Calculated properties

Calculations on RuOF4* + B* -> RuOF3* + BF* on Ru (0001) with r2SCAN+rVV10//rev-vdW-DF2 (remark: the same calculation in rev-vdW-DF2 missed its lab check; a lower path, on which other bonds change too, may exist) yield an activation barrier from the separately adsorbed reactants of 1.16 eV.
With r2SCAN on HSE06 geometries, we obtain for substitutional As on the Zr site in monoclinic zirconia (charge -2, spin 1/2, about C1 symmetry, nucleus: O with 1 As at 1.85 Å and 2 Zr at 2.04 to 2.19 Å, 1.85 Å from the atom with the most spin) (remark: this charge is never the stable one; in a test radical the isotropic part was over 25% off the all-electron value) an isotropic ¹⁷O hyperfine coupling a of -15.1 MHz and an axial ¹⁷O hyperfine coupling b (A∥ = a + 2b) of -8.11 MHz.
Calculations on a Ga atom (bonded to 4 O; 3.43 Å from the defect) at an O vacancy (charge +2; the missing O was bonded to 3 In and 1 Ga; nearest metals Ga at 2.1 Å, In at 2.3 Å, In at 2.4 Å, In at 2.5 Å and Zn at 3.1 Å) in InGaZnO4 (amorphous) with LAK on r2SCAN geometries (remark: such values missed their lab check; a learned potential made the glass; includes a lasting rearrangement of the glass) yield a quadrupole coupling C_Q of ⁷¹Ga of 24.3 MHz.
Calculations on the reaction Hf(NEtMe)4 → C12H31HfN4* + H* (by C-H scission; Hf(NEtMe)4 = tetrakis(ethylmethylamido)hafnium) at a full inhibitor layer of ethanol (bound by EtOH → C2H5O* + ½ H2; 4.7 per nm²) on bare (111) face of copper (A = 1.48 nm², P = 10 Pa) with transition-state theory on rev-vdW-DF2//r2SCAN+rVV10 (remark: not checked against measurements; an unconfirmed saddle; the inhibitors move aside, over an unknown barrier; with estimated vibrations) yield a log10 of the rate constant of the reaction from the adsorbed state in s⁻¹ (250 °C) of -3.1.